{"compound": "dissociation of adsorbed SiHF into adsorbed SiF and H on Rh(111)", "method": "harmonic transition-state theory on optB88-vdW//rev-vdW-DF2", "remark": "the same calculation in rev-vdW-DF2 missed its lab check on barriers; the saddle is mainly another motion than the bond's breaking", "log10 of the forward rate constant in s⁻¹ (200 °C)": 12.1, "log10 of the forward rate constant in s⁻¹ (300 °C)": 12.2, "log10 of the forward rate constant in s⁻¹ (400 °C)": 12.2, "log10 of the backward rate constant in s⁻¹ (300 °C, per site at unit coverages)": 5.2}
{"compound": "the reaction CH3C(CH2)N* + O* → CH3C(CH)N* + OH* on Mo(110)", "method": "harmonic transition-state theory on r2SCAN+rVV10//rev-vdW-DF2", "remark": "the same calculation in rev-vdW-DF2 missed its lab check on barriers", "log10 of the forward rate constant in s⁻¹ (200 °C, per site at unit coverages)": 0.2, "log10 of the forward rate constant in s⁻¹ (300 °C, per site at unit coverages)": 2.4, "log10 of the forward rate constant in s⁻¹ (400 °C, per site at unit coverages)": 4.0, "log10 of the backward rate constant in s⁻¹ (300 °C, per site at unit coverages)": 8.2}
{"compound": "reaction Ti(N(CH3)2)2Cl* + Al(CH3)3Cl* → Ti(N(CH3)2)2(CH3)Cl* + Al(CH3)2Cl* on Al-terminated Al3Ti(110)", "method": "harmonic transition-state theory on RPBE//rev-vdW-DF2", "log10 of the forward rate constant in s⁻¹ (200 °C, per site at unit coverages)": -3.9, "log10 of the forward rate constant in s⁻¹ (300 °C, per site at unit coverages)": -1.2, "log10 of the forward rate constant in s⁻¹ (400 °C, per site at unit coverages)": 0.7}
{"compound": "the reaction RuO4* → RuO3* + O* on Ru(0001)", "method": "harmonic transition-state theory on rev-vdW-DF2", "remark": "this method missed its lab check on barriers; it probably has a faster way to split; the saddle is mainly another motion than the bond's breaking; further bonds break past the saddle", "log10 of the forward rate constant in s⁻¹ (200 °C)": 10.3, "log10 of the forward rate constant in s⁻¹ (300 °C)": 10.6, "log10 of the forward rate constant in s⁻¹ (400 °C)": 10.7, "log10 of the backward rate constant in s⁻¹ (300 °C, per site at unit coverages)": 1.1, "log10 of the reaction probability per collision from the gas (300 °C)": 0.0}
{"compound": "loss of one H atom from adsorbed CH3NCH2 to the surface, forming CH3NCH* and H*, on Si-terminated TiSi2 (C54) (111)", "method": "harmonic transition-state theory on r2SCAN+rVV10//rev-vdW-DF2", "remark": "the same calculation in rev-vdW-DF2 missed its lab check on barriers", "log10 of the forward rate constant in s⁻¹ (200 °C)": 3.7, "log10 of the forward rate constant in s⁻¹ (300 °C)": 5.3, "log10 of the forward rate constant in s⁻¹ (400 °C)": 6.5, "log10 of the backward rate constant in s⁻¹ (300 °C, per site at unit coverages)": 6.4, "log10 of the reaction probability per collision from the gas (300 °C)": 0.0}
{"compound": "fluorine loss from adsorbed SiHF2 (SiHF2* → SiHF* + F*) on the Ni/Si-terminated NiSi(010) slab with bulk axes b < a < c", "method": "harmonic transition-state theory on r2SCAN+rVV10//rev-vdW-DF2", "remark": "the same calculation in rev-vdW-DF2 missed its lab check on barriers", "log10 of the forward rate constant in s⁻¹ (200 °C)": 11.3, "log10 of the forward rate constant in s⁻¹ (300 °C)": 11.5, "log10 of the forward rate constant in s⁻¹ (400 °C)": 11.7, "log10 of the backward rate constant in s⁻¹ (300 °C, per site at unit coverages)": 5.6}
{"compound": "*Al(CH3)3 → *Al(CH3)2 + *CH3 on the Al-terminated (110) facet of Al3Ta", "method": "harmonic transition-state theory on r2SCAN+rVV10//rev-vdW-DF2", "remark": "the same calculation in rev-vdW-DF2 missed its lab check on barriers; the saddle is mainly another motion than the bond's breaking", "log10 of the forward rate constant in s⁻¹ (200 °C)": 8.7, "log10 of the forward rate constant in s⁻¹ (300 °C)": 9.3, "log10 of the forward rate constant in s⁻¹ (400 °C)": 9.8, "log10 of the backward rate constant in s⁻¹ (300 °C, per site at unit coverages)": 10.8, "log10 of the reaction probability per collision from the gas (300 °C)": 0.0}
{"compound": "dissociation of adsorbed O3 into adsorbed O2 and O on Ir(211)", "method": "harmonic transition-state theory on RPBE//rev-vdW-DF2", "remark": "a stray imaginary mode, so a lower structure may lie near; it probably has a faster way to split; no saddle, as the path falls straight to the products", "log10 of the forward rate constant in s⁻¹ (200 °C)": 12.1, "log10 of the forward rate constant in s⁻¹ (300 °C)": 12.1, "log10 of the forward rate constant in s⁻¹ (400 °C)": 12.1}